The reaction [C6H6N]* + GaCl3 → Cl* + [C6H6N]GaCl2 at a full inhibitor layer of aniline (bound by aniline + OH* → C6H6N* + H2O; 4.2 per nm²) on amorphous HfO$_{2}$ with 6.7 OH/nm² (1.19 nm² surface unit cell) was studied in HSE06-D3(BJ)//r2SCAN+rVV10 (remark: not checked against measurements; one patch of a glass that a learned potential made), where its reaction energy from the separated reactants to the separated products equals -0.14 eV.